First-principles data

r2SCAN predicts that Cr5W4 [P-3m1] (on the lattice of V5W4) has a theoretical band gap of 0.00 eV.

DD-r²SCANH gives InTlCl6 [R-3] a theoretical band gap of 3.08 eV.

PBEsol predicts that MnNi2 [P21/m] (uniaxial strain ε = +3% along [100]) has a theoretical band gap of 0.00 eV.

HSE06 gives beryllium selenide (BeSe) [P63/mmc] (at 4 gigapascals) a theoretical band gap of 1.02 eV. Experiment gives BeSe (F-43m) at ambient pressure a band gap of 4.2 eV.

AM05 predicts that Li4Ag3 [I4/mmm] has a theoretical band gap of 0.00 eV.

PBEsol gives Ba2ScBiO2Te3 [Cm] a theoretical band gap of 1.62 eV.

r²SCAN+rVV10 gives Ni2CuSn [Fm-3m] (under +1.5% shear between [110] and [001]) a theoretical band gap of 0.00 eV.

HSEsol predicts that IrCoAl2 [P4/mmm] has a theoretical band gap of 0.00 eV.

HSE06 gives post-aragonite SrCO3 [Pmmn] a theoretical band gap of 6.58 eV.

HSE06 predicts that Zr2WReS8 [Pmm2] (+4.5% shear strain between [100] and [001]) has a theoretical band gap of 0.00 eV.

PBEsol+U predicts that KNaMnCl6 [C2] (spins 120° spiral) has a theoretical band gap of 1.12 eV.

r²SCAN+rVV10 gives Pb5SnSe6 [P-3m1] a theoretical band gap of 0.40 eV.

DD-r²SCANH+SOC predicts that carbon bisulfide (CS2) [Pbcn] has a theoretical band gap of 5.70 eV.

r2SCAN gives HfTiCSi [R3m] a theoretical band gap of 0.00 eV.

HSE06 predicts that Ba2ZnAsBi [P21/m] (under biaxial strain of -1% in the (010) plane) has a theoretical band gap of 0.84 eV.

LDA+U predicts that RbNa2VO4 [I-42m] has a theoretical band gap of 4.10 eV.